Be5 Ga2 N2 S5 (No. 160), temperature: 300, grain: 20 by r²SCAN -> r2SCAN Boltzmann-transport lattice thermal conductivity κl along the best-conducting direction at 300 K 84.81 W m-1 K-1, lattice contribution to the thermal conductivity at 300 K (directional average, single isotope per element, r2SCAN + BTE) 72.08 W m-1 K-1, four-phonon contribution to the total scattering rate of heat-carrying phonons at 300 K (BTE, r2SCAN) 4.6 %, phonon MFP at 50% of cumulative κL at 300 K from the Boltzmann transport equation with r2SCAN 106.9 nm, lattice thermal conductivity along the a axis at 300 K from the Boltzmann transport equation with r2SCAN 84.81 W m-1 K-1, phonon thermal conductivity along b at 300 K from r²SCAN Boltzmann transport calculations 84.81 W m-1 K-1
Cd9 Na6 O18 Sn2 Ti1 (No. 5) by r²SCAN -> heat of formation -1.7 eV atom⁻¹
F8 H14 Mg11 N2 O20 Zn1 (No. 1) by r2SCAN+rVV10 -> G-modulus 21 GPa, Young's modulus 56 GPa
Br2 Pr1 (No. 139) by rev-vdW-DF2 -> crystal density 5.83 g/cm^3, signed distance to the hull of all other phases (positive above) -16 meV/atom, DOS at EF 0.26 per eV per atom
tungstia (WO₃) (No. 161) by r2SCAN, of the electrons alone, at long wavelengths -> birefringence magnitude 0.136, index of refraction (n) 2.306; vs experiment: WO3 (P21/c): size of the birefringence 0.42 (single crystal, 298 K, maximum birefringence, modified Chaulnes method), refractive index 2.5 (single crystal, 298 K, mean of principal indices, modified Chaulnes method)
LiAsP2O7 (C2) by HSE06, on the structure from r2SCAN -> ε∞ (HSE06) 3.17
Ge1 Sn1 Te2 (No. 11), (011) face by r²SCAN -> surface energy 0.2 J m⁻²
Bi1 La6 Se7 (No. 146) by r²SCAN -> magnetic moment per atom 0.0 Bohr magnetons per atom
Bi2 Pb12 Se15 (No. 166), (0001) face by r2SCAN+rVV10 -> E_vac − E_VBM 5.5 eV
Be2 Pt1 S3 (No. 115) by HSE -> theoretical band gap Eg 2.4 eV
gallium monoarsenide (GaAs), temperature: 300 by Boltzmann equation in the hybrid HSE06 -> orientation-averaged phonon thermal conductivity at 300 K calculated with the HSE06 hybrid functional 45.1 W m-1 K-1, HSE06 Boltzmann-transport lattice thermal conductivity κl along the poorest-conducting direction at 300 K 45.07 W m-1 K-1, ratio of maximum to minimum directional lattice thermal conductivity at 300 K from the Boltzmann transport equation with HSE06 1.00, average phonon linewidth-to-frequency ratio at 300 K from the Boltzmann transport equation with HSE06 0.48 %, relative coherence contribution to the lattice thermal conductivity at 300 K (BTE, HSE06) 0.29 %; vs experiment: thermal conductivity 0.46 W/(cm K) (high resistivity)
Au4 Ga30 Pd1 Y5 (No. 83) by r²SCAN -> frequency of the lowest-lying optical mode 18 cm^-1, frequency of the highest optical mode at q = 0 neglecting LO–TO splitting 271 cm^-1, Y vibrational wavenumber (in phase with its own images) 69 cm^-1
Pd4AuO5 (P42/m) by r²SCAN -> G-modulus 30 GPa, Young's modulus 84 GPa
PrPa2Ni3 (Cmcm) by r²SCAN (remark: 4f moments left out) -> magnetic moment per atom 0.0 Bohr magnetons per atom
S1 Te2 Zn3 (No. 36) by r²SCAN -> band strength A of the most intense infrared absorption 253 km/mol per formula unit, volume-normalised total infrared band strength 8.35 km/mol per Å³, strongest IR peak intensity normalized to the sum of all IR intensities 20 %, frequency of the highest optical mode at q = 0 neglecting LO–TO splitting 295 cm^-1
TbCu3FeTi3O12 (R-3) by r2SCAN+U (remark: 4f moments left out) -> magnetic moment per atom 0.1 Bohr magnetons per atom